First-principles data

HSE06 on r2SCAN geometries run on Zn₂SnO₄ (P₄₁₂₂) with 12.5% W substitution for Zn (3.1×10²¹ cm⁻³), dopants: neutral and periodic, site neighbors: 6 O, lattice: undoped r2SCAN, site symmetry: 2, SOC: off (remark: not checked against measurements) finished: conduction-band shift ΔE_c relative to the undoped crystal, aligned at the host cores = -0.314 eV, conduction-band-edge spectral weight after doping = 50 %, tungsten character of the conduction band edge = 22 %